First-principles data

| Formula | Space group | Theory | Shear modulus (isotropic average) [GPa] | Isotropic modulus of elasticity E [GPa] | Poisson's ratio of a randomly oriented polycrystal | C<sub>11</sub> [GPa] | C<sub>12</sub> [GPa] | C<sub>13</sub> [GPa] |
|---|---|---|---|---|---|---|---|---|
| chalcopyrite ZnSiP2 | I-42d | DFT (LDA) | 58.4 | 146 | 0.252 | 152 | 68.7 | 72.5 |